DFT results

crystal, case, theory, remark, La(attacked)–O(leaving) distance [Å], separation between the La under attack and the incoming molecule's S [Å], internuclear distance r from the transferred H to the S of the attacking molecule [Å], distance of the transferred hydrogen atom from the leaving oxygen atom [Å]
amorphous La2Si2O7, "reaction La-O + H2S → La-SH + H-O of one molecule with one La-O bond, at one 2.51 Å bond picked as typical, with the attacked La bonded to 8 O, and the leaving O to 1 Si and 3 La at angles of 103°, 106° and 118° to the bond, in the product", r²SCAN+rVV10, a learned potential made the glass; other bonds change too; the molecule splits at another bond first; the attacked bond doesn't fully break, 2.65, 3.20, 3.86, 1.00